Simulation summary

[DFT (PBEsol)] N2SiTi3 [P63/mmc, hexagonal]: electronic DOS in a window of about ±0.4 eV centered on the Fermi energy = 0.388 states/eV per atom
[DFT (r2SCAN)] Ca2Ge2P2PdRh3 [C2, monoclinic]: electronic DOS in a window of about ±0.4 eV centered on the Fermi energy = 0.508 states/eV per atom, ΔE_mix vs. I4mm CaRh2GeP and I4mm CaPd2GeP = 20.33 meV atom⁻¹